Calculated properties

Si on V's site in α-AgVO3 (space group C2/c) was studied in the study of a defect (r2SCAN, against HSE06's band edges), where its defect formation enthalpy at mid-gap EF under the growth conditions most favourable to the defect equals 1.03 eV.
Within the study of a defect (r2SCAN, against HSE06's band edges), Ni on Cu's site in LiCu3HfTeS3 (space group R3m) is found to have a defect formation enthalpy at mid-gap EF under the growth conditions most favourable to the defect of 0.73 eV.
Within the study of a defect (r2SCAN, against HSE06's band edges), N on O's site in Cu6AuGa3Al4O14 (space group R3) is found to have a defect formation enthalpy at mid-gap EF under the growth conditions most favourable to the defect of 2.64 eV.
As substituting for Te in orthorhombic HgBe2Te3 (space group Pmn21) was studied in the study of a defect (r2SCAN+rVV10, against HSE06's band edges), where its defect formation enthalpy at mid-gap EF under the growth conditions most favourable to the defect equals -0.35 eV.
The H interstitial in orthorhombic SrTm2O4 (space group Cmcm) was studied in the study of a defect (r2SCAN, against HSE06's band edges), where its defect formation enthalpy at mid-gap EF under the growth conditions most favourable to the defect equals 0.23 eV.
N substituting for O in monoclinic ZrSi2O6 (space group C2/c) was studied in the study of a defect (r2SCAN, against HSE06's band edges), where its defect formation enthalpy at mid-gap EF under the growth conditions most favourable to the defect equals 1.80 eV.
Ga substituting for Ge in tetragonal BeGeAs2 (space group I-42d) was studied in the study of a defect (r2SCAN, against HSE06's band edges), where its defect formation enthalpy at mid-gap EF under the growth conditions most favourable to the defect equals -0.19 eV.
Within the study of a defect (r2SCAN, against HSE06's band edges), the H interstitial in cubic La3Cu3Sb4 (space group I-43d) is found to have a defect formation enthalpy at mid-gap EF under the growth conditions most favourable to the defect of 1.26 eV.
Within the study of a defect (r2SCAN+rVV10, against HSE06's band edges, with one trapped carrier's self-interaction removed), Sb substituting for Te in orthorhombic CdBeTe2 (space group Pna21) is found to have a defect formation enthalpy at mid-gap EF under the growth conditions most favourable to the defect of 0.16 eV.
Within the study of a defect (r2SCAN+rVV10, against HSE06's band edges, with one trapped carrier's self-interaction removed), Be substituting for Al in tetragonal CdGaAlSe4 (space group I-4) is found to have a defect formation enthalpy at mid-gap EF under the growth conditions most favourable to the defect of 0.46 eV.
Sb on Te's site in Ac3AlTe6 (space group Cmc21) was studied in the study of a defect (r2SCAN, against HSE06's band edges, with one trapped carrier's self-interaction removed), where its defect formation enthalpy at mid-gap EF under the growth conditions most favourable to the defect equals 0.98 eV.
The H interstitial in monoclinic InWO4F (space group C2/c) was studied in the study of a defect (r2SCAN, against HSE06's band edges, with one trapped carrier's self-interaction removed), where its defect formation enthalpy at mid-gap EF under the growth conditions most favourable to the defect equals 0.03 eV.
The H interstitial in monoclinic As2TeS2 (space group P21/c) was studied in the study of a defect (r2SCAN+rVV10, against HSE06's band edges), where its defect formation enthalpy at mid-gap EF under the growth conditions most favourable to the defect equals 1.37 eV.
Within the study of a defect (r2SCAN, against HSE06's band edges), the Cl interstitial in pseudowollastonite (calcium metasilicate) (space group C2/c) is found to have a defect formation enthalpy at mid-gap EF under the growth conditions most favourable to the defect of 1.51 eV and an E_f(Cl_i) at EF = E_VBM + Eg/2 with μ_Cl at its elemental value of 0.31 eV.
Ga substituting for Si in tetragonal AgInSiSe4 (space group I-4) was studied in the study of a defect (r2SCAN, against HSE06's band edges, with one trapped carrier's self-interaction removed), where its defect formation enthalpy at mid-gap EF under the growth conditions most favourable to the defect equals 0.17 eV.
Li substituting for Be in tetragonal Be3TeSe2 (space group I-4m2) was studied in the study of a defect (r2SCAN+rVV10, against HSE06's band edges, with one trapped carrier's self-interaction removed), where its defect formation enthalpy at mid-gap EF under the growth conditions most favourable to the defect equals 0.33 eV.